Computed values

## Ti$_3$VC$_2$P$_2$ in P$\bar{3}$m1, No. 164
DFT (r2SCAN) results
cell length a: 3.155 Å
c-axis lattice parameter: 22.57 Å
ρ: 4.790 g/cm3
mean distance to the closest neighbouring atom: 2.221 Å
shortest V–neighbor distance in the first coordination shell: 2.116 Å
first-shell V bond distance (max.): 2.116 Å

## BaSr$_2$MgTe$_4$ in P2/m, No. 10
WC results
remark: doubtful
CBM effective mass: 0.17 m_0